Simulation summary

1. Ba2Pt2Pd2Sb3 (I-4m2): vdW-DF2 enthalpy of formation -0.77 eV/atom
2. Pd-Ni-Al compound Pd2Ni2Al (I4/mmm): WC (remark: doubtful: it includes the strain energy of another functional's geometry) enthalpy of formation -0.38 eV/atom